tetragonal Cs2SrMgBi2 intermetallic (space group No. 115) | r²SCAN | volume 44.5 Å³ per atom
Sr3PbO4 (space group Amm2), +4.5% biaxial strain in the (100) plane | r²SCAN | volume 18.6 Å³ per atom